{"compound": "lanthanum orthoferrite perovskite", "space_group": "Pnma", "experimental value": "Néel temperature = 750 K (perovskite, G-type)", "method": "HSE06 fit to orders, Monte Carlo", "T_N (HSE06, fit to magnetic configurations) [K]": 557}